DFT results

[DFT-PBE] monoclinic In₂GaAs₂Sb in #8, Sb_As×, cell size N_atoms = 30: calculated HOMO-LUMO energy gap ΔEHL = 0.000 eV
[DFT (LDA)] tetragonal ZnSnSb₂ in #122, Al_Sn, doped with 12.5% aluminum: calculated HOMO-LUMO energy gap ΔEHL = 0.000 eV
[DFT-HSE06] IrO₂, Va_O× in a sheet, cell size N_atoms = 36: calculated HOMO-LUMO energy gap ΔEHL = 0.000 eV
[DFT-PBEsol] Ge3Si13 in Cm, neutral Si vacancy (site 12 of 13), 32-atom cell: calculated HOMO-LUMO energy gap ΔEHL = 0.000 eV
[r2SCAN+D4] rhombohedral BiSbSTe₂ in #160, P_Te (next to 3 Bi and 3 S), +1% biaxial strain in the (0001) plane, 1/14 doping: calculated HOMO-LUMO energy gap ΔEHL = 0.000 eV
[DFT-HSE06] trigonal Ga₃PAs₂ in #156, Va_As× (site 1 of 4), cell size N_atoms = 36 (remark: doubtful: the step to a band edge, which was taken from another method's bands, may not hold here): calculated HOMO-LUMO energy gap ΔEHL = 0.000 eV
[DFT (LDA)] InGaPAs in R3m, Si substituting for P, 1 in 7: calculated HOMO-LUMO energy gap ΔEHL = 0.000 eV
[DFT (LDA)] Sc5InN6 in P-3m1, Si substituting for N (site 3 of 3), 1 in 18: calculated HOMO-LUMO energy gap ΔEHL = 0.000 eV
[DFT (LDA)] rhombohedral Ti₂Pt₂GeSi in #160, Va_Ge×, cell size N_atoms = 24: calculated HOMO-LUMO energy gap ΔEHL = 0.000 eV
[PBE+D3(BJ)] trigonal Hg₆S₂Se₃Te in #156, Br_S (site 2 of 2), substituted fraction x = 1/8: calculated HOMO-LUMO energy gap ΔEHL = 0.000 eV
[PBE+D4] chalcopyrite CuGaSe₂ in #122: calculated HOMO-LUMO energy gap ΔEHL = 0.062 eV
[rev-vdW-DF2] hexagonal WMoTe₄ in #187, Te_W×, cell size N_atoms = 24: calculated HOMO-LUMO energy gap ΔEHL = 0.000 eV
[PBE+D3] trigonal Te, As_Te, substituted fraction x = 1/27: calculated HOMO-LUMO energy gap ΔEHL = 0.000 eV
[mBJ] Ge4STe3 in Pm, Bi substituting for Te (site 1 of 3), 8.33% Bi: calculated HOMO-LUMO energy gap ΔEHL = 0.000 eV
[DFT-PBEsol] tetragonal Cd₂InVAs₄ in #82: calculated HOMO-LUMO energy gap ΔEHL = 0.000 eV
[WC] trigonal BaCd₂CSe in #156, Se_Cd× (7-fold site), 30-atom supercell, -1% in-plane biaxial strain, (0001)-oriented in the ordered crystal's frame: calculated HOMO-LUMO energy gap ΔEHL = 0.045 eV
[DFT-HSE06] trigonal In₂Ga₂Se₃Te in #156, Bi_Te, substituted fraction x = 1/4: calculated HOMO-LUMO energy gap ΔEHL = 0.000 eV
[SCAN] AgGaTe2 in I-42d, Pb substituting for Ag, 1 in 8: calculated HOMO-LUMO energy gap ΔEHL = 0.000 eV
[HSEsol] orthorhombic SrCa₂MgPb₂ in #31, Ga_Pb (7-fold site), doped with 25% gallium: calculated HOMO-LUMO energy gap ΔEHL = 0.000 eV
[DFT-PBEsol] rock-salt ScN in Fm-3m: calculated HOMO-LUMO energy gap ΔEHL = 0.077 eV
[HSEsol] hexagonal Na₆PBi in #187, Va_Na× (11-fold site), cell size N_atoms = 24 (remark: doubtful: a missing or small moment may come from starting with too little spin, or none): calculated HOMO-LUMO energy gap ΔEHL = 0.000 eV, net μ_spin per cell = 0.000 Bohr magnetons, largest atomic spin magnetic moment = 0.000 Bohr magnetons
[DFT-PBE] rhombohedral InGaAl₃As₅ in #160, Ge_Al (site 3 of 3), substituted fraction x = 1/12: calculated HOMO-LUMO energy gap ΔEHL = 0.000 eV
[DFT-HSE06] trigonal Sn₂Ge₅Si₅ in #156, Va_Ge× (site 5 of 5), cell size N_atoms = 36 (remark: doubtful: the moment doesn't fit the electron count, so bands are partly filled on this k-mesh): calculated HOMO-LUMO energy gap ΔEHL = 0.000 eV, net μ_spin per cell = 0.998 Bohr magnetons, largest atomic spin magnetic moment = 0.064 Bohr magnetons
[DFT-PBE] monoclinic In₄AlP₃Sb₂ in #8, Al_In× (site 2 of 4), cell size N_atoms = 30: calculated HOMO-LUMO energy gap ΔEHL = 0.000 eV
[DFT-PBE] rhombohedral Ge₇Si₃ in #160, P_Si (site 2 of 3), substituted fraction x = 1/12: calculated HOMO-LUMO energy gap ΔEHL = 0.000 eV
[DFT-PBE] Ca3Ag3As2P in P31m, neutral Ag interstitial, 27-atom cell: calculated HOMO-LUMO energy gap ΔEHL = 0.000 eV
[DFT-PBE] monoclinic TaNbP₂ in #8, Mo_Nb (site 1 of 2), doped with 16.7% molybdenum: calculated HOMO-LUMO energy gap ΔEHL = 0.000 eV
[DFT-PBEsol] orthorhombic SnGeO₄ in #65, Va_Sn×, cell size N_atoms = 24: calculated HOMO-LUMO energy gap ΔEHL = 0.000 eV
[optB86b-vdW] hexagonal GeSb₄Te₇ in #164: calculated HOMO-LUMO energy gap ΔEHL = 0.150 eV
[DFT-HSE06] WSSe, W_S× in a sheet, cell size N_atoms = 36: calculated HOMO-LUMO energy gap ΔEHL = 1.145 eV, net μ_spin per cell = 2 Bohr magnetons, largest atomic spin magnetic moment = 1.482 Bohr magnetons
[DFT-PBEsol] trigonal HfSe₂ in #164, P_Se, 25% P doping, -1% biaxial strain in the (0001) plane: calculated HOMO-LUMO energy gap ΔEHL = 0.000 eV
[DFT-PBEsol] cubic CsHgCl₃ in #221: calculated HOMO-LUMO energy gap ΔEHL = 0.000 eV, calculated largest eigenvalue gap in the neighborhood of the Fermi level = 0.706 eV